When NaNbO₂F₂ [P2₁/c, #14] is calculated with DFT (r2SCAN), the stiffness matrix element C44 is 35.8 GPa, the stiffness matrix element C55 is 20.9 GPa, the stiffness matrix element C66 is 5.5 GPa, the stiffness matrix element C15 is 0.1 GPa, the stiffness matrix element C25 is 8.8 GPa and the stiffness matrix element C35 is -4.5 GPa.

We ran DFT (r2SCAN) on Zr6InSn [P-6m2] and found that its stiffness matrix element C11 is 142 GPa, its stiffness matrix element C12 is 102 GPa, its stiffness matrix element C13 is 61.7 GPa, its stiffness matrix element C33 is 198 GPa and its stiffness matrix element C44 is 41.2 GPa.

When ZnVSiO₅ [P-1, #2] is calculated with r2SCAN+U, the stiffness matrix element C11 is 314 GPa, the stiffness matrix element C12 is 101 GPa, the stiffness matrix element C13 is 84.6 GPa, the stiffness matrix element C22 is 205 GPa, the stiffness matrix element C23 is 88.9 GPa and the stiffness matrix element C33 is 189 GPa.

When gold titanium fluoride (AuTiF₆) [P-1, #2] is calculated with r2SCAN+U+rVV10, the stiffness matrix element C24 is -5.4 GPa, the stiffness matrix element C25 is 11.9 GPa, the stiffness matrix element C26 is -0.2 GPa, the stiffness matrix element C34 is 10.4 GPa, the stiffness matrix element C35 is -9.3 GPa and the stiffness matrix element C36 is -3.3 GPa.

When Ca3Mn3N5 [P-1] is calculated with DFT (r2SCAN), the stiffness matrix element C24 is 5.7 GPa, the stiffness matrix element C25 is -1.0 GPa, the stiffness matrix element C26 is 20.8 GPa, the stiffness matrix element C34 is 1.8 GPa, the stiffness matrix element C35 is -15.1 GPa and the stiffness matrix element C36 is 8.1 GPa.

We ran DFT (r2SCAN) on Sr3BCNCl2 [Pnma] and found that its stiffness matrix element C44 is 1.5 GPa, its stiffness matrix element C55 is 16.4 GPa and its stiffness matrix element C66 is 27.5 GPa.

We ran r2SCAN+U on lithium manganese iron fluoride (LiMnFeF₆) [P321, #150] and found that its stiffness matrix element C11 is 113 GPa, its stiffness matrix element C12 is 49.7 GPa, its stiffness matrix element C13 is 54.2 GPa, its stiffness matrix element C33 is 91.7 GPa, its stiffness matrix element C44 is 36.6 GPa and its stiffness matrix element C14 is -8.7 GPa.

We ran DFT (r2SCAN) on copper chromium zirconium sulfide (CuCrZrS₄) [P2/m, #10] and found that its stiffness matrix element C46 is 13.2 GPa.